trigonal PtAuTe4 in P-3m1
functional: r2SCAN+D4
magnetization M: 0.0 μ_B/atom

trigonal KCu3O2(01-11) surface in P-3m1
functional: r2SCAN+rVV10
surface energy per unit area: 0.4 J m-2

tetragonal TaNbRe in I4mm
functional: DFT-PBEsol
E_form: -0.3 eV atom⁻¹

TiGeO4 in I41md, (100) surface
functional: DFT (r2SCAN)
surface energy per unit area: 0.7 J m-2

K3BaHf2W2O12 in P-4m2
functional: r2SCAN+rVV10
majority-minus-minority spin polarisation of the current: 0.00 %
rms electron velocity at the Fermi level: 4.51 10⁵ m/s
min. plasma freq. over all directions: 2.69 eV
bulk resistivity times mean free path, ρ0λ: 30.5 10⁻¹⁶ Ω m²
ρλ along the best axis: 30.1 10⁻¹⁶ Ω m²
ρλ along the worst axis: 30.7 10⁻¹⁶ Ω m²

tetragonal BeAl2Se4 in I-42m, bands: hse06, direction: fastest, kelvin: 300, field: 100, length: 50
functional: ensemble Monte Carlo (on r2SCAN's valleys corrected by HSE06)
peak drift velocity vp of electrons: 1.27 10⁷ cm/s
electric field to reach 90% of the maximum electron drift velocity: 97 kV/cm
electron drift velocity reduction from E_peak to 2E_peak: 13 %
electron drift velocity at 100 kV/cm: 1.16 10⁷ cm/s
electron ⟨E⟩ at 100 kV/cm: 0.099 eV
mean electron velocity over the first 50 nm of travel (E = 100 kV/cm): 1.14 10⁷ cm/s

orthorhombic MgAl2Te4 in Pmm2
functional: hybrid DFT (HSE06)
theoretical smallest valence-to-conduction band separation at the same k-point: 1.43 eV

orthorhombic LiZn2GeO3N in Pmn2_1
functional: hybrid DFT (HSE06)
magnetization M: 0.0 μ_B/atom

triclinic Bi3Ir8Sb5Se6S2 in P1
functional: Meep, on r2SCAN with the gap of HSE06
wire-grid PER at 365 nm: 64.1 dB
wire grid polarizer transmission (365 nm): 57 %

ScAl3N3 in P3m1
functional: DFT (r2SCAN)
mass per unit volume: 3.33 g/cm³
atomisation energy per atom: 5.61 eV atom⁻¹
density of states at the Fermi level: 0.178 per eV per atom

Cs8AlO4 in Ibam, (110) surface
functional: DFT (r2SCAN)
electron work function: 2.0 eV

rhombohedral TlTmS2(0001) surface in R-3m
functional: r2SCAN+rVV10
remark: 4f levels left out
valence band maximum below the vacuum level: 4.5 eV

orthorhombic FeSeS in Pbca
functional: r2SCAN+rVV10
G: 122 GPa
Young modulus: 285 GPa

orthorhombic CuBe2BS4 in Pnma
functional: r2SCAN+rVV10
mass per unit volume: 3.15 g/cm³
signed distance to the hull of all other phases (positive above): 74 meV per atom
atomisation energy per atom: 4.58 eV atom⁻¹

skutterudite IrP3 in Im-3
functional: DFT (r2SCAN)
magnetization M: 0.0 μ_B/atom

monoclinic Cs7LiPb8 in C2/c
functional: r2SCAN+rVV10
B0: 12 GPa